Computed values

formula & symmetry & method & mean Bader effective charge Q_B of Sc [e] & mean Bader effective charge Q_B of Rh [e] & mean Bader effective charge Q_B of Pd [e] \\
\hline
Pd1 Rh2 Sc6 & Fmmm & r2SCAN & 1.13 & -2.25 & -1.98 \\